r²SCAN gives Ta₄Ga₂CN in P-3m1 a states at the Fermi level per eV per atom of its element (Ta 5d) of 0.46, a states at the Fermi level per eV per atom of its element (Ga 4s) of 0.026, a states at the Fermi level per eV per atom of its element (Ga 4p) of 0.064, a states at the Fermi level per eV per atom of its element (C 2p) of 0.072 and a states at the Fermi level per eV per atom of its element (N 2p) of 0.058. r²SCAN predicts that IrPtGa4 in I41/amd has a states at the Fermi level per eV per atom of its element (Ir 5d) of 0.54, a states at the Fermi level per eV per atom of its element (Pt 5d) of 0.27, a states at the Fermi level per eV per atom of its element (Ga 4s) of 0.058 and a states at the Fermi level per eV per atom of its element (Ga 4p) of 0.35.